{"compound": "Zr2TiNiSi4", "space_group": "Pm", "method": "GGA-PBE", "cell volume per atom [A^3/atom]": 15.6}
{"compound": "Na₃NbO₈", "space_group": "I-42m", "system": "under biaxial strain of +2% in the (001) plane", "method": "PET-OMAD-S (machine-learned potential)", "cell volume per atom [A^3/atom]": 12.6}
{"compound": "Li₂AuSn", "space_group": "F-43m", "method": "GGA-PBEsol", "electronic density of states near the Fermi level (within about 0.2 eV) [states/eV per atom]": 0.249, "average band velocity magnitude at E_F [10⁵ m/s]": 10.62, "orientationally averaged unscreened plasma frequency [eV]": 6.749, "ρ × λ (directional average) [10⁻¹⁶ Ω m²]": 11.85}
{"compound": "ordered GaSb₀.₂₅As₀.₅P₀.₂₅", "space_group": "P-42m", "method": "GGA-PBEsol", "ΔE_f [eV atom⁻¹]": -0.25}
{"compound": "Ru₃RhCo₂Al₆", "space_group": "Cmmm", "system": "under biaxial strain of +1.6% in the (001) plane", "method": "BLYP", "electronic density of states near the Fermi level (within about 0.4 eV) [states/eV per atom]": 0.585}
{"compound": "MoSSe", "space_group": "P-6m2", "method": "GGA-PBE", "remark": "doubtful: it includes the strain energy of another functional's geometry", "ΔE_f [eV atom⁻¹]": -0.78}
{"compound": "MgPb₂S₂Se", "space_group": "Imm2", "method": "GLLB-SC", "calculated direct band gap [eV]": 1.968}
{"compound": "Al₇N₂P₃As₂", "space_group": "Imm2", "method": "GGA-PBEsol", "ΔE_f [eV atom⁻¹]": -0.57}
{"compound": "GaAl₂B₃N₆", "space_group": "Cm", "system": "uniaxial [010] strain of +0.75%", "method": "SevenNet-l3i5+D3(BJ) (machine-learned potential)", "cell volume per atom [A^3/atom]": 8.8}
{"compound": "CoBiO₄", "space_group": "Imma", "method": "r²SCAN", "net magnetization [μB/atom]": 0.00}
{"compound": "ordered In₀.₇₅Al₀.₂₅", "space_group": "P-6m2", "method": "SCAN", "remark": "doubtful: it includes the strain energy of another functional's geometry", "ΔE_f [eV atom⁻¹]": 0.11}
{"compound": "2H-Si₀.₅Ge₀.₅", "system": "uniaxial [11-20] strain of -2.4%", "method": "GFN1-xTB (tight binding)", "lowest ω_opt(Γ) (< 0 if imaginary) [cm⁻¹]": 61.21}